First-principles data

DFT (r2SCAN) gives Ga substituting for Ni in Ti2Ni in Fd-3m (1 in 8) a substitution energy of -0.12 eV. hybrid DFT (HSE06) gives substitutional niobium on the zirconium site (Nb_Zr) in ZrZn₃ in P6₃/mmc (1/6 substitution) (remark: doubtful: it includes the strain energy of another functional's geometry) a substitution energy of 0.96 eV. DFT-PBEsol gives substitutional silicon on the aluminum site (Si_Al) in Cs₂LiAlCl₆ in Fm3̄m (1/4 substitution) a substitution energy of 3.23 eV. DFT (LDA) predicts that Br substituting for S (site 4 of 4) in Pb6S4SeTe in Cm (1 in 12) (remark: doubtful: it includes the strain energy of another functional's geometry) has a substitution energy of -0.34 eV. DFT (r2SCAN) predicts that substitutional hafnium on the yttrium site (Hf_Y) (18-fold site) in YPd₃AuB in P6/mmm (1/6 substitution) has a substitution energy of 1.79 eV. N12 predicts that substitutional phosphorus on the arsenic site (P_As) in Pd₄Cu₃As in I4/mmm (1/4 substitution) (remark: doubtful: it includes the strain energy of another functional's geometry) has a substitution energy of -0.14 eV. DFT (r2SCAN) predicts that substitutional cadmium on the indium site (Cd_In) in SrScPt₂In in I4̄m2 (1/5 substitution) has a substitution energy of 0.53 eV. DFT-PBEsol gives substitutional iron on the nickel site (Fe_Ni) in Co₂NiCuAl₄ in P4mm (1/4 substitution) a substitution energy of 0.55 eV.